Computed values

* bare Rh(111), Al atom (bonded to H and 2 C, and to 3 Rh of the surface) of intact adsorbed AlHMe2, coverage 1.01 per nm²: r2SCAN on r2SCAN+rVV10 geometries (remark: at best metastable, as a reacted form is lower) initial-state Bader charge of Al (no core hole) 2.15 e, Bader atomic charge q(Al) in the core-hole final state, hole charge counted 1.55 e, gain in QTAIM electron population of the adsorbate due to the core hole (exaggerates the charge transfer) 1.32
* amorphous SiOCN with 11% H (modelled as Si40O40N18C10H14), reaction Si-N + H2O → Si-OH + H-N of one molecule with one Si-N bond, at one 1.73 Å bond picked as typical, with the attacked Si bonded to 2 O, 1 N and 1 C, and the leaving N to 3 Si at angles of 116° and 118° to the bond: r2SCAN+rVV10 (remark: barely checked against measurements; the glass is a bond-switching model; probably about 0.2 eV too low, to judge by coupled cluster on molecules; the attacked bond doesn't fully break; a higher saddle may lie on the way) transition-state energy relative to the gas-phase molecule and pristine glass 1.52 eV, activation energy E_a from the lowest-energy pre-reaction state at the bond 2.13 eV
* diamond-cubic Ge (space group Fd-3m), Y on Ge's site, in its lowest form at each charge: r²SCAN lowest principal value of the defect elastic dipole, q = -1, Fermi energy at the valence-band maximum (expansion positive) 0.3 eV, median eigenvalue of P_ij for q = -1 and E_F = E_v (positive = lattice expansion) 7.5 eV, P_1 in the -1 charge state for E_F = E_v (elastic dipole principal values ordered P_1 ≥ P_2 ≥ P_3, positive for dilatation of the crystal) 7.5 eV
* amorphous In-Ga-Zn oxide (In:Ga:Zn = 4:2:3), In atom (bonded to 5 O; 3.79 Å from the defect) at an O vacancy (charge 0; the missing O was bonded to 4 In; nearest metals In at 2.2 Å, In at 2.2 Å, In at 2.4 Å, In at 2.4 Å and In at 3.1 Å): HSE06 on r2SCAN geometries (remark: such values missed their lab check, which had only other elements; a learned potential made the glass) ¹¹⁵In NQCC (C_Q) -202 MHz
* dissociation of adsorbed HCHO into CH2* and O* on Si-terminated C54 TiSi2(111): optB88-vdW//rev-vdW-DF2 (remark: not checked against measurements) reaction energy for separately adsorbed reactants and products -1.05 eV
* cation-anion co-doped bulk Al0.67Sc0.33N in the graphite-like hexagonal phase (sheets held planar, Mg replacing 2.08% of cations and O replacing 2.08% of anions), stress-free, one quasi-random Al31Sc16MgN47O cell: r²SCAN (remark: not checked against measurements) energy relative to the wurtzite-type (B4) structure 81.3 meV per formula unit
* amorphous oxide with a metal composition of In:Ga:Zn = 4:1:1, O atom (bonded to 2 In and 1 Ga at 1.83 to 2.14 Å), defect-free, quenched sample 2: HSE06 on r2SCAN geometries (remark: such values missed their lab check; a learned potential made the glass) C_Q (e²qQ/h) of ¹⁷O 4.90 MHz
* monoclinic HfO2 (space group P21/c, No. 14), pair made of Ta at the Hf position and H at an interstitial site, charge 0, C1 symmetry, local vibrational mode: the 3rd highest of 3: PBEsol at r2SCAN's lattice harmonic wavenumber ν̃ 971 cm-1
* amorphous InGaZnO4 of low density (5.24 g/cm³), O atom (bonded to 1 Ga and 2 Zn at 1.82 to 1.94 Å), defect-free, quenched sample 7: r2SCAN with semicore states (remark: such values missed their lab check; a learned potential made the glass) C_Q (e²qQ/h) of ¹⁷O 4.38 MHz
* the aqueous conversion of [Fe(NO3)(OH)(H2O)4]⁺ (octahedral, sextet, ligand bound by 1 O) to [Fe(NO3)(OH)(H2O)3]⁺ (octahedral, sextet, ligand bound by 2 O), balanced by liquid water; ligand, in any protonation state: nitrate: r2SCAN-D4/SMD//B3LYP-D4 with no outer waters (remark: not checked against measurements; a structure keeps a stray imaginary mode) ΔG° at 25 °C -0.1 kJ/mol
* amorphous oxide with a metal composition of In:Ga:Zn = 1:3:2, Ga atom (bonded to 4 O; 3.00 Å from the defect) at interstitial H (charge -1; as H on metal; nearest metals Ga at 1.5 Å, Zn at 2.6 Å, Ga at 3.0 Å, Ga at 3.0 Å and Ga at 3.1 Å): HSE06 on r2SCAN geometries (remark: such values missed their lab check; a learned potential made the glass; usually not the lowest form at this charge; the sign means little, as η is near 1) ⁷¹Ga quadrupolar coupling constant C_Q -14.9 MHz
* amorphous Ga-Zn oxide (Ga:Zn = 1:2), O atom (bonded to 1 Ga and 3 Zn; 2.78 Å from the defect) at an O vacancy (charge +2; the missing O was bonded to 1 Ga and 2 Zn; nearest metals Zn at 2.5 Å, Zn at 2.5 Å, Ga at 2.9 Å, Ga at 3.1 Å and Ga at 3.4 Å): LAK on r2SCAN geometries (remark: such values missed their lab check; a learned potential made the glass; includes a lasting rearrangement of the glass) C_Q (e²qQ/h) of ¹⁷O -2.56 MHz
* the reaction CH2C* → CH2* + C* on Al/Rh-terminated RhAl(110): RPBE//rev-vdW-DF2 (remark: not checked against measurements) reaction energy for separately adsorbed reactants and products 1.66 eV
* alpha-Al2O3 (space group R-3c), interstitial Br, in the lowest form on its migration path: r²SCAN (remark: not checked against measurements) relaxation volume at charge -1, Fermi level at the top of the valence band 28.2 Å3, relaxation volume in charge state -1 with the Fermi level at the conduction band minimum 20.3 Å3
* P42/nmc tetragonal ZrO2, Ba on 3.12% of cation sites, compensating O vacancies on 1.56% of O sites, clamped to the polar phase's (111) plane at -2% biaxial strain, in its own lowest orientation, one quasi-random Zr31BaO63 cell: r²SCAN (remark: not checked against measurements; the tetragonal cell is distorted, and is tetragonal only on average) mean high-frequency relative permittivity 4.93
* the reaction SiI2N(CH3)2* → SiIN(CH3)2* + I* on Si-terminated NbSi2(10-12): harmonic transition-state theory on optB88-vdW//rev-vdW-DF2 (remark: the same calculation in rev-vdW-DF2 missed its lab check on barriers) log10 k_fwd (s⁻¹) at 200 °C 9.9, log10 k_fwd (s⁻¹) at 300 °C 10.3, log10 k_fwd (s⁻¹) at 400 °C 10.7, log10 of the reverse rate constant in s⁻¹ at 300 °C, per site at unit coverages 4.6